When Ag$_6$BiAsO$_8$ (space group R3) is calculated with r2SCAN+D4 (remark: doubtful: it includes the strain energy of another functional's geometry), the E$_{mix}$ (ref. Ag$_3$AsO$_4$ and Ag$_3$BiO$_4$, both R3c) is 48.93 meV atom⁻¹.